Hf6MnRu5 [Immm] by r2SCAN -> interband ε2 (3 eV) 20, interband ε2 (5 eV) 14